First-principles data

According to HSE06 + transition-state theory with a kT/h prefactor, a Si dangling bond back-bonded to three Si atoms near the Si2N2O/Si(001) interface (1.0 Å into the Si from interface 2, total charge -1, reaction: Si-H + H in a bond of the channel → bare Si + H2) (remark: one path at one site in one model; the bonds that change differ from those named; the products have a lower arrangement; this method missed its lab check) has a log10(k_rev/s⁻¹) with zero-point energy correction at 125 °C of 3.1 and a log10(k_rev/s⁻¹) with zero-point energy correction at 400 °C of 7.4. At the r²SCAN with HSE06 band edges level, antimony replacing beryllium in wurtzite beryllia (remark: not converged with the cell's size; an unsure finite-size correction; a charge may not be stable; the host's gap may be too narrow) shows a (4-/3-) level relative to the valence band maximum of 8.98 eV, a (4-/3-) level's depth below the conduction band minimum of 0.58 eV, a (5-/4-) level relative to the valence band maximum of 9.19 eV and a (5-/4-) level's depth below the conduction band minimum of 0.38 eV. At the HSE06 at r²SCAN's lattice level, boron replacing silicon in beta-silicon nitride (P63/m) (charge -1, Cs symmetry, local vibrational mode: the 3rd highest of 3, mostly of atoms other than the defect's B, in a phonon gap) (remark: its lab check passed, but had no case like this; may lie within the host's longitudinal optical band) shows a harmonic vibrational frequency of 787 cm⁻¹. At the r2SCAN level, the zinc-hydrogen pair (Zn_Ga–H_i) in cubic gallium(III) phosphide (charge 0, C3v symmetry, local vibrational mode: the highest of 4, mainly a stretch of P-H) shows a harmonic vibrational frequency of 2446 cm⁻¹, a harmonic frequency calculated in the 64-atom host supercell with one k-point of 2459 cm⁻¹ and an ω_harm (defect H → D) of 1753 cm⁻¹.